First-principles data

Q: What does HSE06 give for Ca2BeN2 (P2_1/c)?
A: The calculated minimum direct band gap is 3.44 eV.

Task: estimate the r²SCAN result for CaBi4O9 (Cmc2_1).
Answer: optical dielectric constant calculated with r2SCAN 6.20

Q: What does r²SCAN give for Zr3InC4 (Pm-3m)?
A: The bulk modulus K is 206 GPa.

Task: estimate the r2SCAN+DMFT at 600 K with a fixed double counting, paramagnetic, from the conductivity under 0.5 eV result for L12 Fe3Ga.
Answer: plasma energy from the DMFT conductivity integrated up to 0.5 eV 4.63 eV

Task: estimate the HSE06 result for calcite-type indium(III) borate (R-3c).
Answer: calculated minimum direct band gap 5.21 eV, D_calc 5.50 g/cm^3 and formation energy ΔE_cp relative to the most competing phases -81 meV per atom

Q: What does r²SCAN give for CaZn2 (Imma)?
A: The D_calc is 4.59 g/cm^3, the formation energy ΔE_cp relative to the most competing phases is -35 meV per atom, the E_coh is 1.99 eV per atom and the density of states at the Fermi level is 0.46 per eV per atom.

Q: What does r2SCAN+rVV10 give for Sb3TeSe2 (P-3m1)?
A: The E_form is -0.2 eV per atom.

Q: What does r²SCAN give for a (001) slab of Zr6Co2N (C2/m)?
A: The surface energy γ is 1.7 J/m².